{"compound": "Au1 I4 K1 O12", "space_group": "C2, #5", "method": "r2SCAN meta-GGA", "m_h* (⊥ bc plane) [m_e]": 10, "hole mass parallel to the c-axis [m_e]": 13, "hole effective mass along b [m_e]": 15}
{"compound": "Cu3 O16 P4 Ti1", "space_group": "Pm, #6", "method": "r2SCAN meta-GGA", "hole effective mass along b [m_e]": 1.0, "hole mass parallel to the c-axis [m_e]": 12}
{"compound": "Ba1 P3 Pt2", "space_group": "P2₁/c, #14", "method": "r2SCAN meta-GGA", "hole effective mass along b [m_e]": 0.34, "hole effective mass at 8° from [101] [m_e]": 0.46, "hole effective mass at 12° from [101̄] [m_e]": 1.1}
{"compound": "AmO2(IO3)2", "space_group": "P21/c", "method": "r2SCAN+rVV10", "effective hole mass along a direction 7° from the a axis [m_e]": 5.4, "hole effective mass along b [m_e]": 9.5, "hole effective mass m_h* at 7° from the (001) normal [m_e]": 12}
{"compound": "monoammine lithium borohydride (Li(NH₃)BH₄)", "space_group": "Pnma, #62", "method": "r2SCAN+rVV10", "hole effective mass along b [m_e]": 3.7, "hole effective mass along [100] [m_e]": 4.0, "hole mass parallel to the c-axis [m_e]": 7.8}
{"compound": "Bi2 Mn1 O6 Ti1", "space_group": "Pm, #6", "method": "r2SCAN+U", "hole effective mass at 13° from [101] [m_e]": 6.6, "hole effective mass along b [m_e]": 9.8, "hole effective mass at 19° from [101̄] [m_e]": 13}
{"compound": "paraelectric lithium metaniobate", "space_group": "R3̄c, #167", "method": "r2SCAN meta-GGA", "ab-plane hole mass [m_e]": 2.8, "hole mass parallel to the c-axis [m_e]": 2.7}
{"compound": "C₁₆H₃₄N₆O₄S₂", "space_group": "P1̄, #2", "method": "r2SCAN+rVV10", "hole effective mass along [100] [m_e]": 2.0, "m_h* (10° from b) [m_e]": 11}
{"compound": "Br6 Ge1 Na2 Sn1", "space_group": "R3, #146", "method": "r2SCAN+rVV10", "ab-plane hole mass [m_e]": 0.63, "hole mass parallel to the c-axis [m_e]": 0.69}
{"compound": "Ag1 O5 Se1 V1", "space_group": "Pbcm, #57", "method": "r2SCAN meta-GGA", "hole effective mass along [100] [m_e]": 1.1, "hole mass parallel to the c-axis [m_e]": 14, "hole effective mass along b [m_e]": 35}
{"compound": "α-bismuth(I) bromide", "space_group": "C2/m, #12", "method": "r2SCAN+rVV10", "effective hole mass along a direction 2° from the a axis [m_e]": 0.32, "hole effective mass along b [m_e]": 0.75, "hole effective mass m_h* at 2° from the (001) normal [m_e]": 2.6}
{"compound": "Cs1 Ho1 S2", "space_group": "R3̄m, #166", "method": "r2SCAN+rVV10", "ab-plane hole mass [m_e]": 0.65, "hole mass parallel to the c-axis [m_e]": 4.8}
{"compound": "neodymium oxide bromide (NdOBr)", "space_group": "P4/nmm, #129", "method": "r2SCAN meta-GGA", "ab-plane hole mass [m_e]": 2.1, "hole mass parallel to the c-axis [m_e]": 1.7}
{"compound": "Tb2S3", "space_group": "Pnma", "method": "r2SCAN meta-GGA", "hole mass parallel to the c-axis [m_e]": 0.46, "hole effective mass along [100] [m_e]": 0.88, "hole effective mass along b [m_e]": 1.8}
{"compound": "Al3 Ga1 N4", "space_group": "Pm, #6", "method": "r2SCAN meta-GGA", "effective hole mass along a direction 3° from the a axis [m_e]": 1.4, "hole effective mass along b [m_e]": 1.7, "hole effective mass m_h* at 3° from the (001) normal [m_e]": 3.2}
{"compound": "Br2 Cl6 Os1", "space_group": "P2₁/c, #14", "method": "r2SCAN+rVV10", "hole mass parallel to the c-axis [m_e]": 0.87, "hole effective mass along b [m_e]": 1.1}
{"compound": "Br12 Cs4 In1 Sb1", "space_group": "P4/mmm, #123", "method": "r2SCAN+rVV10", "ab-plane hole mass [m_e]": 1.1}
{"compound": "Pt1 S4 Ti1", "space_group": "P2/m, #10", "method": "r2SCAN+rVV10", "hole effective mass at 8° from [101̄] [m_e]": 0.91, "hole effective mass along b [m_e]": 1.3, "hole effective mass at 9° from [101] [m_e]": 1.4}
{"compound": "Al1 N1 O1 Zn1", "space_group": "Pmc2₁, #26", "method": "r2SCAN meta-GGA", "hole effective mass along b [m_e]": 0.85, "hole mass parallel to the c-axis [m_e]": 1.1, "hole effective mass along [100] [m_e]": 1.5}
{"compound": "CaAcCr2O8", "space_group": "I-4m2", "method": "r2SCAN+U", "ab-plane hole mass [m_e]": 5.5, "hole mass parallel to the c-axis [m_e]": 12}
{"compound": "C₉H₁₉BN₄O₅", "space_group": "Cc, #9", "method": "r2SCAN+rVV10", "m_h* (⊥ bc plane) [m_e]": 8.3, "hole mass parallel to the c-axis [m_e]": 19}
{"compound": "Al1 H5 Ra1", "space_group": "Pna2₁, #33", "method": "r2SCAN meta-GGA", "hole effective mass along b [m_e]": 0.60, "hole effective mass along [100] [m_e]": 0.90, "hole mass parallel to the c-axis [m_e]": 1.1}
{"compound": "C₃₄H₂₄Cl₂O₆", "space_group": "P1̄, #2", "method": "r2SCAN+rVV10", "effective hole mass along a direction 17° from the a axis [m_e]": 2.3, "hole effective mass at 6° from [111̄] [m_e]": 5.0, "hole effective mass at 27° from [011] [m_e]": 26}
{"compound": "TlC₃H₂Se", "space_group": "P1̄, #2", "method": "r2SCAN meta-GGA", "effective hole mass along a direction 5° from the a axis [m_e]": 0.39, "hole effective mass m_h* at 6° from the b* axis [m_e]": 2.5, "hole mass 4° off the c-axis [m_e]": 3.6}
{"compound": "K3 Nd2 Se6 Y1", "space_group": "C2/m, #12", "method": "r2SCAN+rVV10", "hole effective mass along b [m_e]": 0.54, "hole effective mass along [100] [m_e]": 0.54, "hole effective mass m_h* normal to the (001) plane [m_e]": 2.8}
{"compound": "Ca1 Li2 O7 Ta2", "space_group": "Pnma, #62", "method": "r2SCAN meta-GGA", "hole effective mass along b [m_e]": 3.7, "hole effective mass along [100] [m_e]": 5.6, "hole mass parallel to the c-axis [m_e]": 8.0}
{"compound": "YFeGe2O7", "space_group": "C2/m", "method": "r2SCAN+U", "hole effective mass along b [m_e]": 6.3, "hole effective mass along [100] [m_e]": 14, "hole effective mass m_h* normal to the (001) plane [m_e]": 36}
{"compound": "O6 Sn1 Sr1 Te1", "space_group": "P312, #149", "method": "r2SCAN meta-GGA", "ab-plane hole mass [m_e]": 8.4, "hole mass parallel to the c-axis [m_e]": 4.6}
{"compound": "Ba3 S4 Se3 V2", "space_group": "P6₃, #173", "method": "r2SCAN+rVV10", "ab-plane hole mass [m_e]": 21, "hole mass parallel to the c-axis [m_e]": 0.62}
{"compound": "Cl2 O6 Pb3 Se2", "space_group": "C2/c, #15", "method": "r2SCAN meta-GGA", "hole effective mass at 18° from [101] [m_e]": 0.70, "hole effective mass at 20° from [101̄] [m_e]": 1.1, "hole effective mass along b [m_e]": 3.9}
{"compound": "La2NiMnO6", "space_group": "P21/c", "method": "r2SCAN+U", "hole effective mass along b [m_e]": 0.75, "hole effective mass along [100] [m_e]": 0.80, "hole effective mass m_h* normal to the (001) plane [m_e]": 2.8}
{"compound": "C₂₂H₂₄Cd₂N₁₀O₁₂S₂", "space_group": "P1̄, #2", "method": "r2SCAN+rVV10", "m_h* (3° from a*) [m_e]": 18}